crystal, case, method, remark, (0/-1) charge transition level above the VBM of monolayer MoS2 [eV]
H_i near the a-SiO2/1L-MoS2 interface, "0.4 Å into the monolayer MoS2 from interface 2, bonded to 1 O at charge +1, bonded to 1 S at charge -1", r²SCAN+rVV10, one site in one model; a metastable level in HSE06; the same calculation in HSE06 missed its lab check, 1.56